Computed values

* short-circuited capacitor of orthorhombic Pca2_1 Hf0.5Zr0.5O2(001) with ZrN(001) electrodes, 8 cation planes thick, ordered alloy, rock-salt ZrN strained to fit the film, abrupt single-domain model, polarization counted from cubic fluorite, polarized from bottom to top, with one O moved from the film's outermost layer into the electrode at the top interface, one per 53 Å², neutral cell: LDA on r2SCAN+rVV10 geometries (remark: the same calculation in r2SCAN+rVV10 missed its lab check) O transfer energy from the film into the electrode 3.14 eV
* short-circuited Ir(110)/Pca2_1-ZrO2(001)/Ir(110) heterostructure, 8 cation planes thick, fcc Ir strained to fit the film, abrupt single-domain model, polarization counted from cubic fluorite, polarized from bottom to top, with one O moved from the film's outermost layer into the electrode at the top interface, one per 80 Å², neutral cell: RPBE on r2SCAN+rVV10 geometries (remark: the same calculation in r2SCAN+rVV10 missed its lab check; an electrode reconstructed; the defect may be spread over several sites; includes a change in the film far from the defect; includes a slide or shear of the stack) O transfer energy from the film into the electrode 3.64 eV
* short-circuited Ta(110)/Pca2_1-Hf0.5Zr0.5O2(001)/Ta(110) heterostructure, 8 cation planes thick, ordered alloy, bcc Ta strained to fit the film, abrupt single-domain model, polarization counted from cubic fluorite, polarized from bottom to top, with one O moved from the film's outermost layer into the electrode at the bottom interface, one per 79 Å², neutral cell: PBEsol on r2SCAN+rVV10 geometries (remark: the same calculation in r2SCAN+rVV10 missed its lab check) O transfer energy from the film into the electrode 0.89 eV
* ferroelectric Pca2_1 HfO2(001) film sandwiched between O-terminated RuO2(100) electrodes under short-circuit conditions, 8 cation planes thick, rutile RuO2 strained to fit the film, abrupt single-domain model, polarization counted from cubic fluorite, polarized from bottom to top, with one O moved from the film's outermost layer into the electrode at the bottom interface, one per 79 Å², neutral cell: spin-polarized r2SCAN+rVV10 on geometries relaxed without spin (remark: the same calculation in r2SCAN+rVV10 missed its lab check; an electrode reconstructed) O transfer energy from the film into the electrode 3.95 eV